DFT results

HSE06-D3(BJ) predicts that the band of the O-O stretch of OH bonded to Hf and O (one mode per cell) at the reacting site after the step O-HfCl3* + H2O2 → O-HfCl2(OOH)* + HCl (earlier: HfCl4 binds at O-H and loses Cl as HCl) on Q³ α-cristobalite SiO2(101) surface (4.9 SiOH nm⁻²) (slab model with a cell area of 1.6 nm²) (remark: not checked against measurements; the product may have lower forms) has an IR band intensity per simulation cell (electric field along the surface normal) of 10 km/mol.